Simulation summary

At the rev-vdW-DF2//r²SCAN+rVV10 level, the reaction Ru(dmpd)2 → C14H21Ru* + H* (by C-H scission; Ru(dmpd)2 = bis(2,4-dimethylpentadienyl)ruthenium) on clean (110) surface of tungsten (in-plane cell area 1.13 nm²) (remark: r2SCAN+rVV10 missed its lab check on barriers; crowded by its periodic images) shows a transition-state energy relative to the separated reactants of -4.15 eV.
At the r²SCAN on r²SCAN+rVV10 geometries level, the reaction Si-O + H2O → Si-OH + H-O of one molecule with one Si-O bond in glassy SiO₂ (at a typical Si–O–Si linkage of 126°, breaking bond 1.63 Å, target Si bonded to 4 O, leaving O to 2 Si) (remark: barely checked against measurements; a learned potential made the glass; probably about 0.2 eV too low, to judge by coupled cluster on molecules) shows an energy of the activated complex relative to the free gas and the bare glass of 1.52 eV and an E_TS − E(lowest state of the molecule beside the bond) of 1.81 eV.
At the ωB97M-V//r²SCAN+rVV10 level, the reaction O-H* + Hf(NMe2)4 → O-Hf(NMe2)3* + HNMe2 (Hf(NMe2)4 = tetrakis(dimethylamido)hafnium) at a full inhibitor layer of butylamine (bound by BuNH2 + OH* → C4H10N* + H2O; 4.2 per nm²) on amorphous HfO2 with 6.7 OH per nm² (1.19 nm² cell) (remark: not checked against measurements; a surface atom is drawn up, over an unknown barrier; an unconfirmed saddle; one patch of a glass that a learned potential made) shows a transition-state energy relative to the separated reactants of 1.56 eV, an activation barrier from the adsorbed state of 2.41 eV and a shift of the transition-state energy by the inhibitor, inhibited less uninhibited surface, each at its best site of 3.69 eV.
At the r²SCAN+rVV10 level, the reaction Mo(NtBu)2(NMe2)2 → Mo(NtBu)(NMe2)2* + NtBu* (Mo(NtBu)2(NMe2)2 = bis(tert-butylimido)bis(dimethylamido)molybdenum) at a full inhibitor layer of acetylacetone (enol) (bound by Hacac → C5H7O2* + ½ H2; 3.3 per nm²) on clean (110) surface of molybdenum (in-plane cell area 1.54 nm²) (remark: not checked against measurements; from a constrained structure, not a true saddle; its electronic state is in doubt; the inhibitors move aside, over an unknown barrier) shows a transition-state energy relative to the separated reactants of 5.97 eV, an activation barrier from the adsorbed state of 6.76 eV and a shift of the transition-state energy by the inhibitor, inhibited less uninhibited surface, each at its best site of 10.80 eV.